Relaxed structures from a DFT study of these cases:
- an N vacancy with added F near the interface of Si3N4 on the polar faces of Al0.25Ga0.75N
- an N vacancy near the interface of Si3N4 on the polar faces of Al0.25Ga0.75N

They can include metastable forms and reference structures, such as a clean host or a free molecule. Learned potentials proposed many of the starting structures, and made any amorphous part.

A periodic cell (Al20FGa55H21N145Si50), relaxed in r2SCAN:
292
Lattice="11.4786 0 0 -0.4415 11.4701 0 -0.3003 -0.2072 23.7841" pbc="T T T"
H 7.253 10.337 0.012
N 10.184 1.21 0.474
N 0.03 6.639 0.54
N 9.165 4.418 0.68
N 6.978 1.996 0.778
N 3.822 2.725 0.831
N 0.737 3.531 0.838
N 6.079 5.038 0.764
N 2.105 8.908 0.836
N 10.546 9.69 0.814
N 4.292 11.089 0.767
N 1.619 0.427 0.942
N 3.085 5.816 0.943
N 8.29 7.381 0.913
N 5.227 8.051 0.902
N 7.454 10.435 0.997
Ga 8.728 2.511 1.244
Ga 10.125 7.867 1.331
Al 9.235 10.979 1.309
Ga 6.522 0.293 1.416
Ga 3.344 0.904 1.431
Al 0.389 1.69 1.356
Ga 5.676 3.203 1.398
Ga 10.939 4.883 1.406
Ga 7.823 5.583 1.445
Al 4.748 6.278 1.446
Ga 1.774 7.058 1.378
Al 0.819 10.199 1.411
Ga 2.566 4.107 1.455
Ga 6.971 8.643 1.533
Ga 3.883 9.341 1.483
N 9.212 10.951 3.226
N 0.338 1.77 3.27
N 8.772 2.534 3.254
N 10.943 4.862 3.319
N 10.081 7.855 3.29
N 0.834 10.089 3.322
N 6.504 0.225 3.359
N 3.469 0.969 3.377
N 5.643 3.339 3.356
N 2.554 4.068 3.402
N 7.807 5.562 3.366
N 4.804 6.338 3.366
N 1.709 7.123 3.374
N 6.926 8.628 3.441
N 3.87 9.335 3.406
Ga 1.662 0.458 3.917
Ga 10.077 1.257 3.94
Ga 6.978 2.03 3.928
Al 3.019 5.841 3.923
Ga 10.522 9.657 3.939
Ga 3.883 2.768 3.985
Ga 0.783 3.533 3.97
Ga 9.179 4.306 3.966
Al 6.072 5.074 3.979
Ga -0.061 6.627 4.007
Ga 8.311 7.357 3.978
Al 5.188 8.092 3.996
Al 2.112 8.869 3.99
Ga 7.435 10.455 3.952
Ga 4.323 11.157 4.022
N 2.969 5.858 5.847
N 1.667 0.473 5.891
N 10.074 1.246 5.892
N 6.965 1.98 5.895
N 3.874 2.767 5.927
N 0.747 3.563 5.926
N 9.222 4.328 5.921
N 6.094 5.065 5.868
N 8.302 7.385 5.91
N 5.148 8.143 5.867
N 2.132 8.868 5.889
N 10.504 9.654 5.896
N 7.399 10.488 5.894
N -0.07 6.582 5.964
N 4.345 11.146 5.971
Al 6.522 0.235 6.519
Ga 8.737 2.519 6.514
Ga 5.65 3.279 6.532
Ga 2.546 4.066 6.521
Al 10.956 4.821 6.54
Ga 7.853 5.601 6.542
Ga 4.748 6.338 6.507
Al 1.692 7.113 6.492
Ga 6.934 8.676 6.463
Al 3.861 9.384 6.508
Ga 0.802 10.156 6.549
Ga 9.183 10.933 6.536
Ga 3.43 0.978 6.555
Ga 0.36 1.753 6.557
Ga 10.056 7.885 6.588
N 6.503 0.253 8.42
N 10.969 4.806 8.441
N 1.7 7.111 8.38
N 6.846 8.707 8.367
N 3.87 9.357 8.395
N 3.397 1.016 8.518
N 0.395 1.711 8.529
N 8.737 2.52 8.454
N 5.613 3.305 8.492
N 2.59 4.017 8.482
N 7.811 5.617 8.493
N 4.803 6.329 8.464
N 0.812 10.2 8.526
N 9.184 10.93 8.488
N 10.018 7.912 8.553
Ga 9.173 4.331 9.045
Al 6.091 5.055 9.042
Ga -0.065 6.62 9.044
Al 5.166 8.118 9
Ga 10.066 1.245 9.108
Ga 6.962 2.016 9.093
Al 3.881 2.768 9.093
Ga 0.825 3.524 9.135
Ga 3.003 5.825 9.082
Ga 2.126 8.87 9.114
Ga 7.387 10.441 9.064
Ga 4.287 11.15 9.053
Al 1.697 0.462 9.16
Ga 8.151 7.479 9.189
Ga 10.521 9.699 9.183
N 6.123 4.978 10.942
N 5.144 8.093 10.881
N 3.895 2.759 10.994
N 9.211 4.199 10.966
N 3.011 5.813 11.03
N 0.136 6.607 10.961
F 9.127 6.701 11.034
N 7.405 10.421 11.024
N 4.25 11.06 10.997
N 1.689 0.461 11.088
N 10.076 1.248 11.057
N 7.031 1.97 11.07
N 0.822 3.48 11.136
N 2.181 8.814 11.088
N 10.576 9.763 11.215
Ga 7.039 8.486 11.343
Ga 10.977 4.855 11.522
Ga 4.803 6.287 11.538
Ga 6.453 0.15 11.588
Al 8.795 2.502 11.596
Ga 5.65 3.195 11.633
Al 3.931 9.284 11.6
Ga 3.474 0.972 11.706
Al 0.348 1.696 11.657
Ga 7.827 5.385 11.659
Al 1.773 7.05 11.691
Ga 10.44 7.942 11.704
Ga 9.099 10.991 11.75
Ga 2.607 4.048 11.78
Ga 0.986 10.15 11.872
H 0.234 1.501 13.236
H 3.704 1.125 13.285
N 7.022 8.243 13.333
N 6.088 0.011 13.424
N 8.958 2.924 13.399
N 5.027 6.107 13.435
N 10.822 5.183 13.458
N 8.108 5.744 13.502
N 10.043 7.8 13.519
N 4.082 8.699 13.544
N 1.429 7.146 13.559
N 5.577 3.138 13.725
N 2.958 4.279 13.656
N 9.024 -0.014 13.805
N 1.595 9.833 13.816
H 6.552 3.384 13.937
H 0.014 4.507 13.86
H 4.292 9.632 13.938
Si 9.187 4.54 13.951
Si 8.416 7.413 13.968
Si 5.529 7.624 13.992
Si -0.168 6.809 14.145
Si 4.562 4.663 14.203
H 0.461 2.631 14.307
Si 2.414 8.349 14.316
H 9.321 10.954 14.351
Si 5.609 1.343 14.454
Si 6.957 11.181 14.475
Si 8.849 1.706 14.581
N 0.567 3.373 15.013
N 7.265 1.379 15.148
Si 2.186 3.893 15.121
Si 0.912 10.597 15.113
N 1.537 0.799 15.381
N 10.686 10.637 15.533
N 9.223 4.308 15.617
N 3.384 2.734 15.705
N 5.713 7.661 15.715
N 8.48 7.855 15.684
N 4.666 0.461 15.775
N 10.106 1.823 15.781
N 6.602 10.172 15.777
N 4.718 4.838 15.935
N -0.366 6.775 15.882
Si 10.636 3.442 16.042
N 2.828 8.041 16.001
Si -0.088 0.795 16.141
Si 3.032 1.176 16.147
H 9.068 5.106 16.219
N 1.959 5.25 16.247
Si 7.054 8.584 16.283
Si 9.812 7.579 16.74
Si 4.398 7.925 16.725
Si 4.551 3.348 16.835
N 1.302 10.011 16.751
Si 5.281 10.86 16.773
H 6.436 2.068 16.923
Si 3.456 5.398 17.047
Si 0.514 5.739 17.02
Si -0.35 10.187 17.154
N 4.265 9.566 17.379
N -0.389 4.199 17.48
Si 2.53 9.154 17.452
N 5.71 2.371 17.578
H 6.818 6.037 17.684
N 2.596 1.358 17.791
N 10.306 8.908 17.788
N -0.132 0.304 17.865
N 9.403 6.429 17.935
N 4.077 6.704 17.94
N 6.862 0.119 18.026
N 3.503 4.008 18.049
N 7.095 8.762 17.998
H 2.033 0.625 18.196
N 0.614 6.742 18.449
H 8.757 2.132 18.493
Si 7.933 5.987 18.644
Si 7.379 10.357 18.729
Si 2.675 2.74 18.791
Si 10.068 3.88 18.915
Si 5.924 1.279 19.006
N 9.65 2.199 18.977
N 8.361 4.425 19.197
Si 10.57 6.509 19.224
N 2.118 8.846 19.188
Si 10.369 0.678 19.278
N 8.984 10.666 19.357
Si 10.114 9.291 19.492
Si 6.506 8.124 19.566
Si 4.283 6.28 19.669
N 4.981 -0.058 19.803
N 1.3 3.031 19.823
Si 1.611 7.269 19.8
N 10.93 4.978 19.937
N 3.812 2.309 19.978
N 5.431 4.904 20.014
N 2.574 5.863 20.128
N 7.502 6.861 20.095
N 4.898 7.926 20.12
N 6.403 2.478 20.231
N 9.903 7.768 20.168
N 6.642 9.754 20.166
Si 7.113 4.047 20.295
N 2.143 0.323 20.363
N -0.022 9.887 20.444
Si 1.723 10.067 20.429
Si 1.128 4.656 20.473
Si 3.776 0.748 20.646
Si 4.897 3.374 20.611
Si 4.785 9.74 20.652
Si 1.127 1.599 20.909
N 10.988 0.936 20.999
H -0.384 10.698 20.963
Si 8.696 7.373 21.32
N 0.709 7.372 21.419
H 0.169 8.236 21.374
N 3.141 9.882 21.524
Si 7.262 10.096 21.767
N 8.367 0.285 22.007
N 7.345 4.327 22.034
N 0.774 4.834 22.186
N 9.545 6.032 22.214
N 8.208 8.748 22.169
H 7.56 0.831 22.336
N 4.071 0.95 22.325
N 4.505 3.655 22.265
N 5.532 10.155 22.255
Si 9.803 1.262 22.374
N 1.663 2.301 22.396
N 10.103 3.042 22.375
H 5.47 6.149 22.387
Si -0.164 6.247 22.504
Si 8.953 4.411 22.69
Si 5.76 4.759 22.795
Si 4.048 10.835 22.804
Si 3.419 2.42 22.895
Si 0.365 3.355 22.899
H 1.873 8.676 23.599
H 10.192 9.456 23.574
H 7.935 7.33 23.685
H 4.956 7.898 23.665

A periodic cell (Al20FGa55H21N145Si50), relaxed in r2SCAN:
292
Lattice="11.4786 0 0 -0.4415 11.4701 0 -0.3003 -0.2072 23.7841" pbc="T T T"
H 7.272 10.317 0.016
N 10.201 1.202 0.47
N 0.047 6.633 0.539
N 9.178 4.41 0.678
N 6.993 1.982 0.774
N 3.834 2.717 0.832
N 0.754 3.523 0.836
N 6.094 5.029 0.765
N 2.129 8.9 0.833
N 10.566 9.682 0.814
N 4.307 11.082 0.774
N 1.639 0.418 0.939
N 3.104 5.807 0.936
N 8.307 7.373 0.916
N 5.247 8.045 0.904
N 7.471 10.424 1
Ga 8.745 2.497 1.233
Al 0.409 1.681 1.35
Ga 10.144 7.859 1.326
Al 9.253 10.97 1.304
Ga 6.539 0.28 1.417
Ga 3.362 0.896 1.433
Ga 5.691 3.189 1.389
Ga 10.957 4.874 1.393
Ga 7.839 5.573 1.441
Al 4.765 6.272 1.441
Ga 1.797 7.051 1.37
Al 0.844 10.19 1.405
Ga 2.583 4.101 1.453
Ga 6.99 8.634 1.538
Ga 3.904 9.333 1.489
N 8.793 2.512 3.241
N 9.232 10.939 3.223
N 0.362 1.757 3.266
N 5.663 3.32 3.347
N 10.971 4.847 3.303
N 10.106 7.843 3.288
N 0.865 10.077 3.316
N 6.529 0.208 3.363
N 3.493 0.955 3.379
N 2.579 4.061 3.401
N 7.827 5.547 3.366
N 4.825 6.332 3.363
N 1.741 7.115 3.368
N 6.951 8.615 3.448
N 3.899 9.321 3.414
Ga 1.687 0.446 3.916
Ga 10.102 1.242 3.935
Ga 6.999 2.015 3.922
Ga 9.21 4.281 3.934
Al 3.046 5.832 3.926
Ga 10.552 9.652 3.921
Ga 3.904 2.755 3.982
Ga 0.809 3.52 3.962
Al 6.082 5.056 3.961
Ga -0.026 6.609 3.983
Ga 8.335 7.344 3.97
Al 5.216 8.079 4.007
Al 2.14 8.858 3.995
Ga 7.46 10.44 3.958
Ga 4.346 11.144 4.029
N 6.093 5.038 5.843
N 1.694 0.46 5.888
N 10.102 1.226 5.888
N 6.988 1.96 5.892
N 3.892 2.75 5.924
N 0.778 3.548 5.918
N 9.264 4.289 5.88
N 3.003 5.849 5.853
N -0.024 6.558 5.935
N 8.337 7.357 5.915
N 5.191 8.13 5.887
N 2.167 8.855 5.898
N 10.542 9.654 5.873
N 7.428 10.463 5.911
N 4.372 11.128 5.98
Ga 7.87 5.526 6.447
Al 6.548 0.217 6.525
Ga 8.763 2.494 6.505
Ga 5.665 3.255 6.529
Ga 2.572 4.055 6.523
Al 10.985 4.804 6.52
Ga 4.779 6.323 6.528
Al 1.724 7.099 6.497
Ga 10.13 7.876 6.508
Ga 6.969 8.658 6.479
Al 3.897 9.366 6.529
Ga 9.219 10.917 6.541
Ga 3.454 0.962 6.558
Ga 0.39 1.742 6.556
Ga 0.835 10.148 6.555
N 6.538 0.217 8.426
N 8.754 2.497 8.448
N 10.984 4.801 8.419
N 7.823 5.518 8.37
N 1.72 7.105 8.387
N 6.957 8.639 8.433
N 3.935 9.327 8.419
N 3.421 0.999 8.517
N 0.422 1.711 8.526
N 5.622 3.276 8.484
N 2.609 4.017 8.484
N 4.838 6.323 8.493
N 10.105 7.916 8.467
N 0.847 10.193 8.526
N 9.224 10.918 8.491
Ga 8.316 7.345 8.818
Ga 9.194 4.306 9.011
Ga 10.094 1.242 9.104
Ga 6.974 1.997 9.093
Al 3.885 2.754 9.099
Ga 0.838 3.531 9.136
Al 6.098 5.018 9.059
Ga 3.018 5.826 9.098
Ga -0.043 6.614 9.054
Al 5.241 8.099 9.066
Ga 2.162 8.866 9.124
Ga 7.44 10.426 9.081
Ga 4.311 11.137 9.068
Al 1.719 0.459 9.173
Ga 10.564 9.706 9.227
F 7.511 6.839 10.521
N 9.166 4.312 10.944
N 5.27 8.124 10.95
N 10.078 1.328 11.044
N 3.845 2.748 10.996
N 6.015 4.891 10.966
N 2.945 5.871 11.043
N -0.076 6.705 10.964
N 7.444 10.483 11.032
N 4.261 11.062 11.007
N 1.691 0.483 11.093
N 7.027 1.985 11.068
N 0.793 3.535 11.132
N 2.197 8.826 11.088
N 10.618 9.846 11.235
Ga 10.941 4.926 11.522
Ga 6.457 0.174 11.595
Al 0.356 1.736 11.65
Al 8.785 2.565 11.579
Ga 5.591 3.154 11.646
Ga 4.772 6.3 11.556
Ga 9.904 8.041 11.602
Ga 7.166 8.646 11.586
Al 3.957 9.274 11.615
Ga 3.461 0.965 11.715
Ga 7.713 5.337 11.689
Al 1.633 7.107 11.675
Ga 2.584 4.083 11.782
Ga 9.159 11.06 11.751
Ga 0.967 10.144 11.881
H 0.228 1.538 13.228
H 3.738 1.122 13.293
N 6.094 0.002 13.427
N 8.939 2.961 13.386
N 10.805 5.219 13.456
N 8.105 5.783 13.476
N 5.031 6.106 13.451
N 10.019 7.854 13.529
N 6.995 8.28 13.455
N 1.408 7.162 13.554
N 4.069 8.695 13.565
N 5.561 3.125 13.731
N 2.953 4.284 13.657
N 9.026 0.014 13.803
N 1.597 9.847 13.825
H 6.54 3.365 13.928
H 0.005 4.554 13.86
Si 9.181 4.576 13.944
Si 8.424 7.443 14.001
Si 5.497 7.621 14.039
H 4.277 9.628 13.96
Si -0.199 6.866 14.118
Si 4.556 4.659 14.21
H 0.445 2.662 14.293
Si 2.395 8.353 14.32
H 9.328 10.987 14.349
Si 5.594 1.333 14.452
Si 6.963 11.19 14.487
Si 8.836 1.731 14.569
N 0.554 3.398 15.005
N 7.257 1.391 15.144
Si 2.176 3.904 15.122
Si 0.901 10.61 15.113
N 1.524 0.814 15.378
N 10.673 10.653 15.534
N 9.208 4.334 15.609
N 3.372 2.741 15.71
N 8.466 7.846 15.721
N 4.657 0.463 15.777
N 10.095 1.846 15.769
N 5.692 7.658 15.753
N 6.597 10.179 15.79
N 4.715 4.837 15.943
N -0.372 6.793 15.875
Si 10.623 3.464 16.033
N 2.811 8.05 16.013
Si -0.102 0.813 16.136
Si 3.022 1.181 16.146
H 9.057 5.129 16.217
N 1.958 5.256 16.251
Si 7.041 8.586 16.297
Si 4.376 7.932 16.75
Si 4.544 3.347 16.838
Si 9.814 7.585 16.751
N 1.289 10.031 16.756
Si 5.273 10.864 16.781
H 6.429 2.068 16.924
Si 0.508 5.756 17.009
Si 3.451 5.397 17.055
Si -0.364 10.204 17.154
N 4.251 9.577 17.391
N 11.08 4.211 17.474
Si 2.513 9.169 17.454
N 5.703 2.369 17.581
H 6.817 6.048 17.694
N 2.596 1.356 17.794
N 10.305 8.919 17.796
N -0.146 0.321 17.862
N 9.406 6.436 17.946
N 6.86 0.123 18.033
N 4.064 6.703 17.954
N 7.087 8.769 18.01
N 3.501 4.008 18.056
H 2.037 0.62 18.199
N 0.613 6.748 18.449
H 8.749 2.143 18.505
Si 7.934 5.995 18.65
Si 7.377 10.361 18.737
Si 2.674 2.738 18.794
Si 10.066 3.888 18.912
Si 5.923 1.28 19.01
N 9.644 2.208 18.984
N 8.359 4.431 19.198
Si 10.573 6.514 19.23
N 2.113 8.851 19.193
Si 10.363 0.687 19.278
N 8.982 10.672 19.365
Si 10.116 9.298 19.499
Si 6.505 8.127 19.574
Si 4.279 6.281 19.677
N 4.983 -0.057 19.811
N 1.298 3.031 19.823
Si 1.612 7.271 19.799
N 10.932 4.98 19.938
N 3.809 2.31 19.986
N 5.43 4.907 20.021
N 2.571 5.862 20.133
N 7.504 6.865 20.104
N 4.898 7.926 20.129
N 6.402 2.481 20.232
N 9.906 7.773 20.175
N 6.643 9.757 20.175
Si 7.114 4.049 20.295
N 2.145 0.322 20.366
Si 1.722 10.066 20.436
Si 1.129 4.657 20.471
N -0.023 9.891 20.455
Si 4.897 3.375 20.612
Si 3.778 0.747 20.651
Si 4.786 9.74 20.658
Si 1.13 1.599 20.908
N 10.99 0.938 20.998
H -0.383 10.705 20.97
Si 8.7 7.377 21.325
N 0.712 7.373 21.421
H 0.17 8.237 21.378
N 3.142 9.88 21.532
Si 7.265 10.098 21.773
N 8.37 0.287 22.013
N 7.352 4.325 22.035
N 0.78 4.832 22.186
N 9.551 6.033 22.219
N 8.211 8.751 22.179
H 7.566 0.832 22.348
N 4.075 0.946 22.331
N 4.512 3.652 22.269
N 5.535 10.152 22.263
Si 9.81 1.26 22.371
N 1.67 2.299 22.395
N 10.111 3.04 22.377
H 5.477 6.147 22.395
Si -0.157 6.245 22.502
Si 8.962 4.409 22.687
Si 5.769 4.756 22.795
Si 4.053 10.831 22.809
Si 3.425 2.417 22.895
Si 0.374 3.353 22.896
H 1.904 8.671 23.595
H 10.213 9.45 23.573
H 7.949 7.325 23.689
H 4.978 7.899 23.667

A periodic cell (Al20FGa55H21N145Si50, charge +1, net moment 1 μB), relaxed in r2SCAN:
292
Lattice="11.4786 0 0 -0.4415 11.4701 0 -0.3003 -0.2072 23.7841" pbc="T T T"
H 7.267 10.316 0.02
N 10.197 1.203 0.474
N 0.043 6.634 0.541
N 9.176 4.41 0.682
N 6.991 1.984 0.783
N 3.833 2.718 0.834
N 0.751 3.524 0.838
N 6.092 5.03 0.768
N 2.126 8.901 0.836
N 10.562 9.682 0.818
N 4.305 11.082 0.775
N 1.636 0.42 0.945
N 3.101 5.808 0.948
N 8.304 7.373 0.922
N 5.245 8.046 0.91
N 7.467 10.424 1.005
Ga 8.743 2.499 1.234
Al 0.404 1.682 1.35
Ga 10.14 7.859 1.327
Al 9.249 10.971 1.304
Ga 6.536 0.281 1.417
Ga 3.36 0.897 1.43
Ga 5.688 3.192 1.391
Ga 10.954 4.875 1.395
Ga 7.836 5.574 1.443
Al 4.764 6.272 1.444
Ga 1.792 7.053 1.368
Al 0.839 10.19 1.405
Ga 2.579 4.099 1.452
Ga 6.987 8.634 1.542
Ga 3.901 9.334 1.489
N 8.79 2.516 3.249
N 9.227 10.94 3.228
N 0.357 1.758 3.269
N 10.965 4.848 3.309
N 10.1 7.844 3.295
N 0.859 10.079 3.319
N 6.526 0.209 3.368
N 3.489 0.957 3.38
N 5.66 3.323 3.353
N 2.574 4.059 3.403
N 7.824 5.55 3.373
N 4.823 6.333 3.369
N 1.735 7.116 3.37
N 3.895 9.324 3.417
N 6.948 8.615 3.456
Ga 1.682 0.448 3.908
Ga 10.097 1.244 3.933
Ga 6.996 2.017 3.919
Ga 9.205 4.285 3.939
Al 3.04 5.832 3.915
Ga 10.547 9.654 3.919
Ga 3.9 2.756 3.978
Ga 0.804 3.52 3.959
Al 6.082 5.058 3.963
Ga -0.031 6.61 3.981
Ga 8.331 7.345 3.973
Al 5.21 8.081 4.005
Al 2.135 8.86 3.989
Ga 7.456 10.442 3.957
Ga 4.342 11.147 4.025
N 2.997 5.848 5.848
N 1.69 0.463 5.888
N 10.096 1.228 5.892
N 6.986 1.962 5.897
N 3.889 2.753 5.925
N 0.772 3.548 5.919
N 9.254 4.297 5.896
N 6.096 5.042 5.854
N -0.031 6.56 5.941
N 8.331 7.361 5.932
N 5.183 8.133 5.891
N 2.159 8.857 5.895
N 10.535 9.655 5.879
N 7.422 10.464 5.917
N 4.367 11.133 5.981
Al 6.542 0.22 6.521
Ga 8.759 2.496 6.502
Ga 5.661 3.255 6.521
Ga 2.566 4.055 6.514
Al 10.982 4.804 6.517
Ga 7.865 5.535 6.461
Ga 4.768 6.323 6.512
Al 1.721 7.101 6.486
Ga 10.129 7.879 6.507
Ga 6.958 8.662 6.472
Al 3.885 9.373 6.516
Ga 0.831 10.152 6.545
Ga 9.213 10.92 6.535
Ga 3.449 0.966 6.551
Ga 0.385 1.741 6.551
N 6.535 0.217 8.432
N 10.985 4.799 8.421
N 7.817 5.541 8.418
N 1.72 7.105 8.38
N 6.937 8.636 8.446
N 3.917 9.336 8.41
N 3.419 1.003 8.518
N 0.416 1.706 8.528
N 8.754 2.504 8.451
N 5.623 3.281 8.484
N 2.605 4.014 8.48
N 4.825 6.322 8.482
N 10.098 7.913 8.485
N 0.839 10.196 8.524
N 9.214 10.917 8.494
Ga 8.302 7.354 8.797
Ga 9.199 4.308 9.014
Al 6.087 5.024 9.04
Ga -0.035 6.604 9.034
Al 5.206 8.098 9.026
Ga 10.089 1.241 9.103
Ga 6.976 2.002 9.081
Al 3.886 2.757 9.091
Ga 0.838 3.522 9.129
Ga 3.012 5.819 9.086
Ga 2.148 8.867 9.112
Ga 7.433 10.424 9.067
Ga 4.304 11.141 9.058
Al 1.718 0.461 9.166
Ga 10.559 9.711 9.211
F 7.755 7.13 10.733
N 9.181 4.324 10.946
N 6.068 4.954 10.943
N 5.177 8.109 10.921
N 10.069 1.305 11.048
N 3.875 2.763 10.993
N 2.962 5.849 11.036
N 0.003 6.656 10.954
N 7.448 10.426 11.037
N 4.266 11.06 11.004
N 1.702 0.483 11.094
N 7.038 1.989 11.06
N 0.803 3.512 11.13
N 2.171 8.822 11.083
N 10.616 9.842 11.233
Ga 10.966 4.894 11.531
Ga 6.46 0.193 11.588
Al 8.793 2.568 11.577
Ga 5.623 3.188 11.636
Ga 4.763 6.276 11.561
Ga 10.18 7.993 11.627
Ga 6.846 8.735 11.627
Al 3.898 9.29 11.616
Ga 3.476 0.981 11.711
Al 0.354 1.721 11.652
Ga 7.752 5.387 11.673
Al 1.683 7.084 11.685
Ga 2.589 4.066 11.785
Ga 9.153 11.044 11.784
Ga 0.98 10.162 11.893
H 0.22 1.514 13.227
H 3.763 1.131 13.29
N 6.108 -0.004 13.418
N 8.947 2.962 13.381
N 5.03 6.096 13.448
N 6.992 8.256 13.423
N 10.816 5.211 13.457
N 8.117 5.786 13.473
N 10.032 7.841 13.517
N 1.415 7.16 13.554
N 4.073 8.692 13.559
N 5.57 3.132 13.717
N 2.952 4.279 13.656
N 9.034 0.005 13.803
N 1.601 9.845 13.822
H 6.545 3.373 13.933
H 0.008 4.54 13.873
Si 9.187 4.573 13.946
Si 8.431 7.439 13.994
H 4.283 9.62 13.964
Si -0.183 6.845 14.134
Si 5.489 7.603 14.052
Si 4.554 4.647 14.214
H 0.447 2.652 14.299
Si 2.398 8.352 14.329
Si 5.59 1.331 14.443
H 9.337 10.987 14.361
Si 6.969 11.197 14.493
Si 8.842 1.736 14.568
N 0.554 3.394 15.004
N 7.259 1.395 15.133
Si 2.177 3.899 15.125
Si 0.905 10.611 15.114
N 1.528 0.813 15.375
N 10.676 10.65 15.53
N 9.209 4.33 15.607
N 3.379 2.738 15.703
N 8.473 7.858 15.702
N 4.66 0.458 15.766
N 10.098 1.842 15.766
N 5.7 7.657 15.752
N 6.598 10.176 15.782
N 4.717 4.836 15.94
N -0.372 6.791 15.876
Si 10.624 3.46 16.037
N 2.817 8.047 16.01
Si -0.098 0.81 16.139
Si 3.025 1.18 16.145
H 9.051 5.118 16.223
N 1.957 5.255 16.247
Si 7.047 8.591 16.301
Si 4.546 3.345 16.841
Si 9.813 7.587 16.752
Si 4.381 7.929 16.754
N 1.291 10.024 16.75
Si 5.276 10.864 16.782
H 6.434 2.069 16.927
Si 0.51 5.75 17.016
Si 3.451 5.396 17.055
Si -0.362 10.201 17.154
N 4.254 9.576 17.386
N 11.081 4.21 17.475
Si 2.515 9.168 17.459
N 5.703 2.365 17.579
H 6.817 6.046 17.692
N 2.598 1.356 17.79
N 10.303 8.918 17.792
N -0.143 0.319 17.86
N 9.403 6.434 17.939
N 6.858 0.121 18.029
N 4.067 6.701 17.952
N 7.092 8.768 18.009
N 3.499 4.005 18.052
H 2.043 0.619 18.199
N 0.612 6.749 18.446
H 8.738 2.143 18.53
Si 7.932 5.992 18.651
Si 7.378 10.362 18.739
Si 2.675 2.736 18.796
Si 10.066 3.886 18.916
Si 5.92 1.279 19.013
N 9.647 2.207 18.98
N 8.36 4.429 19.198
Si 10.572 6.513 19.228
N 2.114 8.851 19.191
Si 10.365 0.686 19.28
N 8.983 10.672 19.361
Si 10.114 9.297 19.499
Si 6.506 8.126 19.577
Si 4.281 6.279 19.68
N 4.983 -0.061 19.81
N 1.301 3.03 19.824
Si 1.611 7.27 19.8
N 10.934 4.98 19.936
N 3.817 2.305 19.98
N 5.43 4.905 20.02
N 2.571 5.862 20.13
N 7.503 6.863 20.103
N 4.898 7.926 20.126
N 6.405 2.479 20.232
N 9.904 7.771 20.172
N 6.644 9.755 20.174
Si 7.115 4.048 20.297
N 2.145 0.322 20.364
Si 1.722 10.067 20.437
Si 1.131 4.656 20.473
N -0.023 9.89 20.451
Si 4.899 3.373 20.614
Si 3.778 0.744 20.652
Si 4.785 9.739 20.66
Si 1.13 1.598 20.91
N 10.991 0.937 20.998
H -0.384 10.704 20.968
Si 8.699 7.375 21.326
N 0.71 7.372 21.419
H 0.169 8.236 21.376
N 3.142 9.88 21.531
Si 7.265 10.096 21.774
N 8.37 0.285 22.012
N 7.351 4.325 22.036
N 0.78 4.832 22.187
N 9.551 6.032 22.219
N 8.211 8.749 22.18
H 7.564 0.833 22.337
N 4.075 0.946 22.331
N 4.511 3.652 22.27
N 5.535 10.15 22.264
Si 9.808 1.26 22.371
N 1.669 2.298 22.397
N 10.11 3.039 22.378
H 5.477 6.148 22.396
Si -0.158 6.245 22.502
Si 8.96 4.408 22.689
Si 5.768 4.756 22.796
Si 4.052 10.831 22.81
Si 3.425 2.417 22.896
Si 0.372 3.353 22.897
H 1.901 8.673 23.598
H 10.207 9.448 23.577
H 7.946 7.325 23.694
H 4.977 7.899 23.673
